1. unimolecular gas-phase decomposition of Co(SiH3)(CO)4 to Co(CO)4 + SiH3: ωB97M-V//ωB97X-D3(BJ) (remark: not checked against measurements; the double hybrid and the other functionals disagree) bond dissociation energy at 0 K 2.31 eV
2. neutral Sb atom interacting with a neutral W atom in vacuum, lowest-lying state found, measured from the free-atom dissociation limit: scalar-relativistic r²SCAN (remark: not checked against measurements; lacks spin-orbit coupling, which matters here) interaction energy (1.1 Å apart) 189.4 eV, interaction energy (1.2 Å apart) 124.7 eV, interaction energy (1.3 Å apart) 82.52 eV, interaction energy (1.4 Å apart) 54.72 eV, interaction energy (1.5 Å apart) 36.11 eV, interaction energy (1.6 Å apart) 23.02 eV
3. amorphous SiBCN containing 8 atomic percent hydrogen (modeled as Si28B24N54C8H10), one H2O molecule, transition state at the bottleneck of one simulation cell, in a ring of 3 Si, 4 B, 1 C and 6 N atoms, centered 1.63 Å from the nearest atom of the unperturbed glass, shortest contact H–N 1.64 Å: r²SCAN+rVV10 (remark: the glass is a bond-switching model; for the intact gas, which may also react with the glass) harmonic wavenumber of the guest with the glass held still (7th highest mode) 410 cm-1, harmonic wavenumber of the guest with the glass held still (8th highest mode) 290 cm-1
4. free-standing (01-11) film of 6 cation layers cut from hexagonal (P-3m1) La2O3, hkl for a 3.9 × 3.9 × 6.1 Å cell, 2×1 in-plane cell, +1 H2O per face per 55 Å²: r²SCAN+rVV10 (remark: this method missed its lab check) surface energy (mean of both faces, relative to the crystal and free H2O at 0 K) 0.43 J/m², energy change from the bare film (per H2O taken up, negative if favorable) -1.716 eV